Within rev-vdW-DF2, atomic F coadsorbed with 3.9 preadsorbed CO per nm² on Ru(0001) (1.02 nm² cell) is found to have a net Bader charge on the adsorbate of -0.63 e, a work function change on adsorption of 0.09 eV and a highest harmonic wavenumber of the adsorbate of 355 cm-1.
Within rev-vdW-DF2, CH$_{3}$O on F-precovered Ir(111) (11.6 F/nm²) (1.03 nm² cell) is found to have a net Bader charge on the adsorbate of -0.22 e, a work function change on adsorption of -0.73 eV and a highest harmonic wavenumber of the adsorbate of 3064 cm-1.
Mo(cyclo[C(CHCH$_{3}$)CHCHCHCHCH]) adsorbed at the (321) face of Mo was studied in rev-vdW-DF2, where its net Bader charge on the adsorbate equals -0.42 e, its work function change on adsorption (one adsorbate per 1.11 nm²) equals -0.64 eV and its highest harmonic wavenumber of the adsorbate equals 3114 cm-1.
TaCl5 adsorbed on amorphous SiO2 with 4.1 OH per nm² (coverage 0.69 per nm², intact) was studied in r²SCAN+rVV10 (remark: one small patch, and a learned potential made the glass; the surface is metastable, as it has a lower form), where its net Bader charge on the adsorbate equals -0.06 e and its vacuum level shift on adsorption equals 0.42 eV.